Simulation summary

Within rev-vdW-DF2, SnCdO₂ (space group P4mm) (external pressure of 2 GPa) is found to have a lowest zone-center optical phonon frequency (negative if imaginary) of 112.2 cm^-1.
In₂ClI (space group P4/mmm) was studied in DFT (PBE), where its E_f equals -0.7 eV atom⁻¹.
Within PBE+D3(BJ), Pb₃ZnO₄ (space group P4mm) (uniaxial strain ε = +1% along [100]) (remark: without LO-TO splitting) is found to have an ω_max(Γ) of 489 cm^-1.
Ge₅Si₃ (space group Pmm2) (uniaxial strain ε = +1.5% along [100]) was studied in GFN1-xTB (tight binding), where its volume per atom equals 24 Å³/atom.
In2PSb (space group P3m1) (at 1 GPa) was studied in DFT (PBE), where its density of electronic states g(E) within roughly 0.2 eV on either side of the Fermi level equals 0.041 states/eV per atom.
Within DFT (PBEsol), a nanosheet of FeCuCl₄ is found to have a theoretical E_g of 0.0 eV.
Within PBE0, zinc blende BP is found to have a theoretical E_g of 2.9 eV. Experiment gives it a band gap of 2.1 eV (zincblende, 300 K).
Within MACE-MPA-0 (machine-learned potential), Al₃Nb₄C₆ (space group P6₃/mmc) is found to have a C44 of 143.8 GPa, a Voigt-Reuss-Hill Poisson ratio ν_VRH of 0.286, a longitudinal wave velocity of the polycrystalline aggregate of 8.550 km s⁻¹, a transverse elastic wave velocity in the polycrystal of 4.678 km s⁻¹ and an elastic Debye temperature θ_D of 689.3 K.